First-principles data

Within HSE, F on O's site in HfSiO4 in I41/amd (charge 0, spin 1/2, about Cs symmetry, nucleus: O with 1 Si at 1.62 Å and 2 Hf at 2.10 to 2.30 Å, 1.62 Å from the atom with the most spin, mean of 2 alike) (remark: this charge is never the stable one) is found to have a principal ¹⁷O hyperfine value (smallest in size) of -30.2 MHz, a principal ¹⁷O hyperfine value (middle in size) of -30.6 MHz, a principal ¹⁷O hyperfine value (largest in size) of -55.7 MHz and a core-polarization part of the isotropic ¹⁷O hyperfine coupling of 6.11 MHz.
Within a collision-limit estimate on r²SCAN-D4//PBE0-D3(BJ), the gas-phase reaction CBr3 → CBr2 + Br (remark: not checked against measurements; the program warned about an electronic state) is found to have a log10 of an upper bound on the high-pressure rate constant in s⁻¹ (200 °C) of -10.0, a log10 of an upper bound on the high-pressure rate constant in s⁻¹ (300 °C) of -5.5 and a log10 of an upper bound on the high-pressure rate constant in s⁻¹ (400 °C) of -2.3.
Zr on Ni's site in NiSi in Pnma was studied in r²SCAN + defect scattering theory (remark: not checked against measurements), where its residual resistivity in the dilute limit (averaged over directions) equals 45.1 μΩ cm per at.%, its residual resistivity in the dilute limit (along a) equals 34.5 μΩ cm per at.%, its residual resistivity in the dilute limit (along b) equals 51.9 μΩ cm per at.% and its residual resistivity in the dilute limit (along c) equals 49.1 μΩ cm per at.%.
Within binary-encounter-Bethe (BEB) theory on Hartree-Fock orbitals with an ωB97M-V threshold, gaseous SiF2(NiPr2) (name: (diisopropylamido)difluorosilicon) (remark: not checked against measurements) is found to have a total electron-impact ionization cross section at 50 eV of 19.1 Å², a total electron-impact ionization cross section at 70 eV of 21.0 Å², a total electron-impact ionization cross section at 100 eV of 20.9 Å², a total electron-impact ionization cross section at 200 eV of 17.2 Å², a total electron-impact ionization cross section at 500 eV of 10.4 Å² and a total electron-impact ionization cross section at 1000 eV of 6.35 Å².
The removal of one surface atom as AsCl3(g) on Cl-covered GaAs(110) at a coverage of 13.3 Cl atoms/nm², starting from the clean surface (A = 1.35 nm² per surface cell) was studied in rev-vdW-DF2//r²SCAN+rVV10 (remark: not checked against measurements; a rebuilt layer, which a real surface needn't reach; an upper bound), where its removal energy (at the easiest site found, with any ligands taken from the surface) equals 1.76 eV.
Within harmonic transition-state theory on r²SCAN+rVV10//rev-vdW-DF2, the dissociation step AlH2(N(CH3)2)(ad) → AlH2(ad) + N(CH3)2(ad) on the Al-terminated RuAl(100) slab (remark: the same calculation in rev-vdW-DF2 missed its lab check on barriers) is found to have a log10 of the forward rate constant in s⁻¹ (200 °C) of -1.5, a log10 of the forward rate constant in s⁻¹ (300 °C) of 1.1, a log10 of the forward rate constant in s⁻¹ (400 °C) of 2.8, a log10 of the backward rate constant in s⁻¹ (300 °C, per site at unit coverages) of 9.4 and a log10 of the reaction probability per collision from the gas (300 °C) of 0.0.
A metal with a share of the trapped electrons at an O vacancy holding one H (charge -1; with two electrons trapped on metals) in a-InGaZnO4 model prepared by cooling at 270 K/ps was studied in r²SCAN ΔSCF (remark: not checked against measurements; a learned potential made the glass; without the cell's charged background, about 0.2 eV higher per unit of positive charge; most sites may ionize in a larger cell; some sites include a lasting rearrangement of the glass; most sites are probably less stable than at charge +1), where its core-level Ga 2p binding-energy shift (relative to its element's mean in the defect-free film, mean over 4 sites where that is Ga) equals -0.75 eV, its core-level Ga 2p binding-energy shift (relative to its element's mean in the defect-free film, lowest of 4 sites where that is Ga) equals -0.95 eV and its core-level Ga 2p binding-energy shift (relative to its element's mean in the defect-free film, highest of 4 sites where that is Ga) equals -0.64 eV.
Within r²SCAN+rVV10 with HSE06 band edges + a hydrogenic model with r²SCAN's band mass, silicon incorporated on the aluminum sublattice in ordered In0.75Al0.25As in P-43m (chemically ordered alloy, growth conditions giving the lowest formation energy, Δμ(Si) = -0.14 eV, Δμ(Al) = -1.13 eV with respect to elemental Si and Al) (remark: not checked against measurements) is found to have a formation energy with Fermi level at valence band top (charge 0) of 0.64 eV.
The reaction O-H* + HfCp(OMe)3 → O-Hf(OMe)3* + CpH (HfCp(OMe)3 = (cyclopentadienyl)trimethoxohafnium) on amorphous MoO3 with 4.1 OH per nm² (a model of molybdenum's native oxide) (1.46 nm² cell, gas at 10 Pa) was studied in transition-state theory on HSE06-D3(BJ)//r²SCAN+rVV10 (remark: r2SCAN+rVV10 missed its lab check on sticking probabilities; includes a rearrangement of the surface; one patch of a glass that a learned potential made; with estimated vibrations), where its log10 of the net rate per site in s⁻¹, ignoring competing reactions (150 °C) equals 0.7, its log10 of the net rate per site in s⁻¹, ignoring competing reactions (250 °C) equals -0.3, its log10 of the net rate per site in s⁻¹, ignoring competing reactions (350 °C) equals -1.1 and its log10 of the net rate per site in s⁻¹, ignoring competing reactions (450 °C) equals -1.6.
Within a mean-field microkinetic model on rev-vdW-DF2 (worse than guessing on published processes), thermal atomic layer deposition of Ir on Ir(111) from IrCl3 and (CH3)2NNH2, with IrCl3 dosed first (doses: 10 Pa for 2 s then 100 Pa for 10 s, with 5 s purges) (remark: this model missed its lab check; whether it grows is reversed if a metal atom can join or leave the film with one halogen; unlimited, CVD-like growth from an endless supply of gas, with solid C favoured; growth may be false, as a reactant would probably just condense) is found to have a net Ir growth per cycle (300 °C) of 24 atoms/nm² and a net Ir growth per cycle (400 °C) of 1500 atoms/nm².
Within CCSD(T)//ωB97X-D3(BJ), the gas-phase ion-pair formation e⁻ + GeMe2Cl → GeMe2⁺ + Cl⁻ + e⁻ (remark: not checked against measurements) is found to have a thermochemical threshold energy at 0 K of 7.52 eV.
wurtzite Al0.75Sc0.25N with La on 16.7% of the cation sites ((0001) film at -2% biaxial strain, one quasi-random Al28Sc12La8N48 cell) was studied in GGA-PBEsol (remark: the same calculation in r2SCAN+rVV10 missed its lab check), where its optical permittivity perpendicular to c equals 6.28 and its optical permittivity along c equals 6.42.
F_Si in C54-TiSi2(131) (Si/Ti termination, site depth 2.8 Å) (axes chosen so that a < b < c) was studied in RPBE on rescaled rev-vdW-DF2 geometries (remark: the same calculation in rev-vdW-DF2 missed its lab check on pure metals), where its substitution energy (F taken from gaseous HF minus ½ H2, Si returned to solid Si) equals 2.19 eV and its segregation energy (from the like site 4.6 Å deep, negative if this site is favored) equals -0.05 eV.
Within rev-vdW-DF2, the reaction C6H6* → cyclo[CCHCHCHCHCH]* + H* on Ru(10-11) (remark: not checked against measurements) is found to have a reaction energy (each species adsorbed separately) of -0.06 eV.
A C atom (bonded to 2 H and 2 C; 3.2 Å above the adsorbate-free surface's top heavy atom) of intact adsorbed butanal on TiN(100) (clean surface) (surface concentration Γ = 0.86 nm⁻²) was studied in RPBE ΔSCF on r²SCAN+rVV10 geometries (remark: its lab check passed, but had no case like this; the hole is probably overscreened in this small cell), where its core-level C 1s binding energy (from the Fermi level, calibrated to one measured line) equals 285.17 eV.
An N atom (bonded to H and 2 C, and to Al of the surface) of intact adsorbed HNMe2 on bare α-Al2O3(0001) (coverage 0.73 per nm²) was studied in HSE06 ΔSCF on r²SCAN+rVV10 geometries, where its core-level N 1s binding energy (from the vacuum level of the adsorbate-free surface, calibrated to one measured line) equals 406.39 eV.